Computed values

## CeNi2Ge2 (space group I4/mmm, No. 139), (1 0 0) surface plane, d_slab = 4.1 Å
PBEsol+SOC results
specific surface energy: 1.53 J/m2

## Rb2PBr5 (space group I4mm, No. 107), (1 0 0) surface plane, d_slab = 11.6 Å
WC results
remark: doubtful: it includes the strain energy of another functional's geometry
specific surface energy: 0.12 J/m2

## Sr2Ni3 (space group Immm, No. 71), (1 0 0) surface plane, d_slab = 4.2 Å
PET-OMat-S (machine-learned potential) results
specific surface energy: 0.76 J/m2

## Ca3Ir2B (space group C2/c, No. 15), (1 0 0) surface plane, d_slab = 13.4 Å
MACE-MPA-0 (machine-learned potential) results
specific surface energy: 0.90 J/m2